compound	system	method	remark	electron binding energy of occupied level 13, numbered downward from the highest with degenerate levels taken together [eV]	electron binding energy of occupied level 14, numbered downward from the highest with degenerate levels taken together [eV]	electron binding energy of occupied level 15, numbered downward from the highest with degenerate levels taken together [eV]
gaseous Ni(C2H4)(CO)2	name: dicarbonyl(ethylene)nickel	G0W0@ωB97X-D3(BJ)//ωB97X-D3(BJ)	not checked against measurements	19.6	24.4	35.0